Computed values

[DFT (r2SCAN)] cubic Ca2ZnPb [Fm-3m]: V/N = 27.2 Å3/atom
[DFT (r2SCAN)] monoclinic PbBeSiO4 [Cm]: V/N = 12.7 Å3/atom
[r²SCAN+U] monoclinic ScCrF5 [P21/c]: V/N = 14.8 Å3/atom
[r²SCAN+rVV10] monoclinic CsCuWS4 [P21/m]: V/N = 26.9 Å3/atom